Simulation summary

Task: estimate the r²SCAN on HSE06 geometries result for a S substitutional on C in 4H-silicon carbide (P6_3mc) (4H polytype, charge +1, spin 1/2, on the hexagonal site of C, about Cs symmetry, nucleus: Si with 4 C at 1.87 to 1.89 Å, 3.12 Å from the atom with the most spin, mean of 2 alike) (remark: rough, as it's sensitive to the k-mesh; the isotropic part lacks core polarization).
Answer: isotropic hyperfine constant a(²⁹Si) -20.7 MHz and axial component b of the ²⁹Si hyperfine tensor (A∥ = a + 2b) -1.49 MHz